Computed values

The band of the in-plane vibration of H bonded to three Ru (mixed with the bend of CH bonded to two C and Ru; the lower in wavenumber of 2 such; 2 modes per cell) at the reacting site before the step C5H5* + H* → CpH (earlier: CpH dissociates at a bond to H) on bare Ru(0001) (1.0 nm² cell) was studied in r²SCAN+rVV10, where its proportion of the band due to the named motion equals 50 %.

Within r²SCAN+rVV10, the band of the symmetric Si-N stretch of NH bonded to two Si (mixed with the motion of the slab's own bonds; one mode per cell) at the reacting site after the step N-H* + SiCl4 → N-SiCl3* + HCl on (0001) face of beta-Si3N4 carrying 6.0 NH2 sites and 6.0 NH sites per nm² (simulation cell of 1.5 nm²) (remark: the product may have lower forms; less sure, as it couples to atoms that were held) is found to have a proportion of the band due to the named motion of 55 %.

The band of the Hf-O stretch of OH bonded to Hf (mixed with the bend of OH bonded to Hf; the 2nd highest in wavenumber of 3 such; one mode per cell) at the reacting site before the step Hf-O-H* + SiH(NMe2)3 → Hf-O-SiH(NMe2)2* + HNMe2 (earlier: HfCl4 binds at O-H and loses Cl as HCl, then H2O replaces the grafted group's Cl with OH, releasing HCl (three times)) on OH-terminated α-cristobalite SiO2(101) with 4.9 single Si-OH groups per nm² (simulation cell of 1.6 nm²) was studied in r²SCAN+rVV10 (remark: less sure, as it couples to atoms that were held), where its proportion of the band due to the named motion equals 52 %.

The band of the antisymmetric Si-C stretch of CH3 bonded to Si (mixed with the rock of CH3 bonded to Si; 2 modes per cell) at the reacting site after the step N-H* + SiMe3(NMe2) → N-SiMe3* + HNMe2 on Si(100)-(2×1), with one NH2 and one H on each dimer, and every NH2 on the same side of the row (1.2 nm² cell) was studied in r²SCAN+rVV10 (remark: the product may have lower forms), where its proportion of the band due to the named motion equals 62 %.

The band of the symmetric Zn-O stretch of O bonded to Al and three Zn (mixed with the motion of the slab's own bonds; one mode per cell) at the reacting site before the step AlMe2* → AlMe* + Me* (earlier: AlMe3 monomer dissociates at its bond to Me) on bare amorphous-InGaZnO4 surface (simulation cell of 1.2 nm²) was studied in r²SCAN+rVV10 (remark: one small patch, and a learned potential made the glass; less sure, as it couples to atoms that were held), where its proportion of the band due to the named motion equals 52 %.

The band of the Mo-Cl stretch of Cl bonded to Mo (mixed with the skeletal bend at Mo bonded to three Cl and two O; the higher in wavenumber of 2 such; 2 modes per cell) at the reacting site after the step O-MoCl4* + H2O → O-MoCl3(OH)* + HCl (earlier: MoCl5 binds at O-H and loses Cl as HCl) on hydroxylated α-Al2O3(0001) surface with 15.3 bridging OH groups per nm² (simulation cell of 1.4 nm²) was studied in r²SCAN+rVV10 (remark: the product may have lower forms; less sure, as it couples to atoms that were held), where its proportion of the band due to the named motion equals 61 %.

Within r²SCAN+rVV10, the band of the bend of OH bonded to two Hf (the 3rd highest in wavenumber of 5 such; 3 modes per cell) at the reacting site before the step O-H* + HfCl4 → O-HfCl3* + HCl on OH-terminated monoclinic HfO2(001) (7.6 bridging OH nm⁻²) (simulation cell of 1.1 nm²) (remark: less sure, as it couples to atoms that were held) is found to have a proportion of the band due to the named motion of 75 %.

Within r²SCAN+rVV10, the band of the bend of CH bonded to two C and two Mo (mixed with the C-C stretch of CH bonded to two C and two Mo; C-C stretch of CH bonded to two C and Mo; the 5th highest in wavenumber of 7 such; one mode per cell) at the reacting site before the step C5H5* → C5H4* + H* (earlier: Cp is adsorbed alone) on clean (110) surface of molybdenum (simulation cell of 1.1 nm²) is found to have a proportion of the band due to the named motion of 34 %.